According to HSE06, HgZn2WN4 (Pmn21) has a theoretical smallest direct band-gap energy E$_{g}$,dir of 2.76 eV.